According to r2SCAN+rVV10 on rescaled rev-vdW-DF2 geometries, the B_Ni defect 4.2 Å beneath the Al/Ni-terminated (110) surface of NiAl (remark: the same calculation in rev-vdW-DF2 missed its lab check on pure metals) has a formation energy of substitutional B on the Ni site relative to BH3(g) − 3/2 H2(g) and ferromagnetic Ni(s) of 1.80 eV.
According to r2SCAN+rVV10 on rescaled rev-vdW-DF2 geometries, S in place of one Ni atom in the top plane of the ferromagnetic Ni(111) surface (remark: the same calculation in rev-vdW-DF2 missed its lab check on pure metals) has a formation energy of substitutional S from gaseous H2S, yielding H2 gas and ferromagnetic bulk Ni of -1.07 eV and an energy of segregation from the corresponding site 4.0 Å deep to this site (negative if favorable) of -1.61 eV.
At the rev-vdW-DF2 level, P in place of one Nb atom in the top plane of the Nb(110) surface (remark: this method missed its lab check on pure metals) shows a formation energy of substitutional P at the Nb site relative to PH3(g) − 3/2 H2(g) and Nb(s) of -2.16 eV and an energy of segregation from the corresponding site 4.6 Å deep to this site (negative if favorable) of -0.63 eV.
At the RPBE on rescaled rev-vdW-DF2 geometries level, a single Ta_Al defect 2.3 Å beneath the Al-terminated (001) surface of θ-CuAl2 (remark: the same calculation in rev-vdW-DF2 missed its lab check on pure metals) shows a substitution energy E_sub (Ta on the Al site, elemental solid reference states) of 0.65 eV and an energy of segregation from the corresponding site 4.7 Å deep to this site (negative if favorable) of 0.20 eV.
According to r2SCAN+rVV10 on rescaled rev-vdW-DF2 geometries, one Ni-for-Si substitution 1.4 Å deep in NiSi2(111) with Si termination (remark: the same calculation in rev-vdW-DF2 missed its lab check on pure metals) has an energy of substituting an atom from ferromagnetic solid nickel for silicon, with the removed atom going to solid silicon of 0.06 eV and an energy of segregation from the corresponding site 4.6 Å deep to this site (negative if favorable) of 0.40 eV.
At the rev-vdW-DF2 level, nickel replacing one molybdenum atom 2.3 Å below the tetragonal MoSi2(110) surface terminated by molybdenum and silicon (remark: this method missed its lab check on pure metals) shows an energy of substituting an atom from ferromagnetic solid nickel for molybdenum, with the removed atom going to solid molybdenum of 1.87 eV and an energy of segregation from the corresponding site 4.6 Å deep to this site (negative if favorable) of -0.23 eV.
At the rev-vdW-DF2 level, substitutional Mg at the W site 3.1 Å below the Si-terminated (112) surface of tetragonal WSi2 (remark: this method missed its lab check on pure metals) shows a substitution energy E_sub (Mg on the W site, elemental solid reference states) of 1.95 eV and an energy of segregation from the corresponding site 5.1 Å deep to this site (negative if favorable) of -0.22 eV.
At the r2SCAN+rVV10 on rescaled rev-vdW-DF2 geometries level, F in place of one Co atom 1.9 Å below the ferromagnetic Co(0001) surface (remark: the same calculation in rev-vdW-DF2 missed its lab check on pure metals) shows a formation energy of substitutional F on the Co site, with μ_F from gas-phase HF − ½ H2 and μ_Co from ferromagnetic bulk Co of 3.00 eV and an energy of segregation from the corresponding site 4.0 Å deep to this site (negative if favorable) of 0.08 eV.
At the RPBE on rescaled rev-vdW-DF2 geometries level, C in place of one W atom in the top plane of the W(100) surface (C relaxes off the site) (remark: the same calculation in rev-vdW-DF2 missed its lab check on pure metals; metastable, as the impurity lies lower away from the site) shows a substitution energy of C for W (C referenced to gas-phase CH4 minus 2 H2, W to solid W) of 1.19 eV and an energy of segregation from the corresponding site 4.6 Å deep to this site (negative if favorable) of -3.20 eV.
According to BEEF-vdW on rescaled rev-vdW-DF2 geometries, Ga_Pd in Pd(100) (site depth 3.9 Å) (remark: the same calculation in rev-vdW-DF2 missed its lab check on pure metals) has a formation energy of substitutional Ga at the Pd site relative to GaH3(g) − 3/2 H2(g) and Pd(s) of -3.43 eV.
At the rev-vdW-DF2 level, Ru in place of one Mo atom 3.0 Å below the Mo(100) surface (remark: this method missed its lab check on pure metals) shows a substitution energy E_sub (Ru on the Mo site, elemental solid reference states) of 0.61 eV and an energy of segregation from the corresponding site 4.6 Å deep to this site (negative if favorable) of 0.21 eV.
At the RPBE on rescaled rev-vdW-DF2 geometries level, Ni substituting for one Si atom in the outermost atomic layer of Si-terminated IrSi(011) (axes b < a < c) (remark: the same calculation in rev-vdW-DF2 missed its lab check on pure metals) shows an energy of substituting an atom from ferromagnetic solid nickel for silicon, with the removed atom going to solid silicon of 2.03 eV and an energy of segregation from the corresponding site 4.5 Å deep to this site (negative if favorable) of -0.65 eV.
At the RPBE on r2SCAN geometries level, amorphous Ru50Zr50 with one Zr atom replaced by Mo (mean over sites) (remark: not checked against measurements; a learned potential made the glass; only 1 site gave a value) shows a substitutional formation energy referenced to bulk Mo and bulk Zr of 1.53 eV.
At the RPBE on rescaled rev-vdW-DF2 geometries level, O in place of one Ti atom 4.2 Å below the Al-terminated γ-TiAl(110) surface (indices of the four-atom cell, O relaxes off the site) (remark: the same calculation in rev-vdW-DF2 missed its lab check on pure metals) shows a substitution energy ΔE_sub (O reservoir: H2O gas minus H2, Ti reservoir: solid Ti) of 0.60 eV.
According to BEEF-vdW on rescaled rev-vdW-DF2 geometries, B_Ru in Ru(10-10) (site depth 3.0 Å) (remark: the same calculation in rev-vdW-DF2 missed its lab check on pure metals) has a formation energy of substitutional B at the Ru site relative to BH3(g) − 3/2 H2(g) and Ru(s) of 1.11 eV and an energy of segregation from the corresponding site 4.6 Å deep to this site (negative if favorable) of 0.02 eV.
At the rev-vdW-DF2 level, I in place of one Si atom 1.9 Å below the Si-terminated NbSi2(10-12) surface (remark: this method missed its lab check on pure metals; metastable, as a structure with a displaced host atom lies over 1 eV lower) shows an E_f(I_Si) vs. HI(g) − 0.5 H2(g) and solid Si of 2.29 eV and an energy of segregation from the corresponding site 4.1 Å deep to this site (negative if favorable) of -0.61 eV.
According to RPBE on rescaled rev-vdW-DF2 geometries, one Ag-for-Al substitution 5.4 Å deep in Al3Ti(110) with Al termination (remark: the same calculation in rev-vdW-DF2 missed its lab check on pure metals) has a substitution energy E_sub (Ag on the Al site, elemental solid reference states) of 1.03 eV.
At the PBEsol on r2SCAN geometries level, amorphous Ta4N5 with one Ta atom replaced by Y (mean over sites) (remark: not checked against measurements; a learned potential made the glass) shows a substitutional formation energy referenced to bulk Y and bulk Ta of -0.81 eV.
At the rev-vdW-DF2 level, one C-for-Al substitution 5.8 Å deep in RuAl(100) with Al termination (C relaxes off the site) (remark: this method missed its lab check on pure metals) shows a substitution energy of C for Al (C referenced to gas-phase CH4 minus 2 H2, Al to solid Al) of 4.81 eV.
According to BEEF-vdW on rescaled rev-vdW-DF2 geometries, Br substituting for one Si atom in the outermost atomic layer of Si-terminated ZrSi2(021) (axes c < a < b, Br relaxes off the site) (remark: the same calculation in rev-vdW-DF2 missed its lab check on pure metals) has an E_f(Br_Si) vs. HBr(g) − 0.5 H2(g) and solid Si of -1.88 eV and an energy of segregation from the corresponding site 5.6 Å deep to this site (negative if favorable) of -4.52 eV.
According to rev-vdW-DF2, Rh(100) with one top-layer Rh atom replaced by As (remark: this method missed its lab check on pure metals) has a formation energy of substitutional As at the Rh site relative to AsH3(g) − 3/2 H2(g) and Rh(s) of -2.46 eV and an energy of segregation from the corresponding site 3.7 Å deep to this site (negative if favorable) of -1.65 eV.
According to BEEF-vdW on rescaled rev-vdW-DF2 geometries, substitutional Ga at the Mo site 4.1 Å below the Si-terminated Mo3Si(110) surface (remark: the same calculation in rev-vdW-DF2 missed its lab check on pure metals) has a formation energy of substitutional Ga at the Mo site relative to GaH3(g) − 3/2 H2(g) and Mo(s) of 0.16 eV.
At the PBEsol on r2SCAN geometries level, amorphous TaN with one Ta atom replaced by Y (mean over sites) (remark: not checked against measurements; a learned potential made the glass) shows a substitutional formation energy referenced to bulk Y and bulk Ta of -0.41 eV.
At the RPBE on rescaled rev-vdW-DF2 geometries level, a substitutional Ti atom in the topmost atomic layer of the stepped Ir(211) surface (remark: the same calculation in rev-vdW-DF2 missed its lab check on pure metals) shows a substitution energy E_sub (Ti on the Ir site, elemental solid reference states) of -2.31 eV and an energy of segregation from the corresponding site 4.6 Å deep to this site (negative if favorable) of 0.11 eV.
At the r2SCAN+rVV10 on rescaled rev-vdW-DF2 geometries level, substitutional Mg at the Ta site 1.2 Å below the Si-terminated TaSi2(10-12) surface (Mg relaxes off the site) (remark: the same calculation in rev-vdW-DF2 missed its lab check on pure metals) shows a substitution energy E_sub (Mg on the Ta site, elemental solid reference states) of 1.06 eV and an energy of segregation from the corresponding site 4.2 Å deep to this site (negative if favorable) of -1.99 eV.
According to rev-vdW-DF2, In in place of one Ni atom 0.7 Å below the Ni-terminated δ-Ni2Si(100) surface (axes b < a < c, In relaxes off the site) (remark: this method missed its lab check on pure metals; the clean slab may be magnetic) has a formation energy of substitutional In on the Ni site relative to InH3(g) − 3/2 H2(g) and ferromagnetic Ni(s) of -2.10 eV.
At the DFT-r2SCAN level, amorphous Ta50Si20N30 with one Ta atom replaced by Ag (mean over sites) (remark: not checked against measurements; a learned potential made the glass) shows a substitutional formation energy referenced to bulk Ag and bulk Ta of 2.35 eV.
At the BEEF-vdW on rescaled rev-vdW-DF2 geometries level, O in place of one Si atom 0.3 Å below the Si-terminated C49-TiSi2(021) surface (axes a < c < b, O relaxes off the site) (remark: the same calculation in rev-vdW-DF2 missed its lab check on pure metals; the real surface would probably be partly covered by its own adatoms) shows a substitution energy ΔE_sub (O reservoir: H2O gas minus H2, Si reservoir: solid Si) of -0.79 eV and an energy of segregation from the corresponding site 5.1 Å deep to this site (negative if favorable) of -2.99 eV.
At the rev-vdW-DF2 level, Si in place of one Ru atom 4.2 Å below the Ru/Si-terminated CsCl-type RuSi(110) surface (remark: this method missed its lab check on pure metals) shows a substitution energy E_sub (Si on the Ru site, elemental solid reference states) of 3.38 eV.
According to RPBE on rescaled rev-vdW-DF2 geometries, C_Ti in Ti(0001) (site depth 4.5 Å) (C relaxes off the site) (remark: the same calculation in rev-vdW-DF2 missed its lab check on pure metals; magnetic, but relaxed without spin; metastable, as a structure with a displaced host atom lies over 1 eV lower) has a substitution energy of C for Ti (C referenced to gas-phase CH4 minus 2 H2, Ti to solid Ti) of 2.57 eV.
According to r2SCAN+rVV10 on rescaled rev-vdW-DF2 geometries, N_Ta in Ta(110) (site depth 2.2 Å) (N relaxes off the site) (remark: the same calculation in rev-vdW-DF2 missed its lab check on pure metals; metastable, as a structure with a displaced host atom lies over 1 eV lower) has a formation energy of substitutional N at the Ta site relative to NH3(g) − 3/2 H2(g) and Ta(s) of 0.71 eV and an energy of segregation from the corresponding site 4.6 Å deep to this site (negative if favorable) of 0.00 eV.
At the rev-vdW-DF2 level, Cl substituting for one Al atom at a depth of 2.2 Å in Al/Rh-terminated RhAl(110) (remark: this method missed its lab check on pure metals) shows an E_f(Cl_Al) vs. HCl(g) − 0.5 H2(g) and solid Al of 5.32 eV and an energy of segregation from the corresponding site 4.3 Å deep to this site (negative if favorable) of -0.53 eV.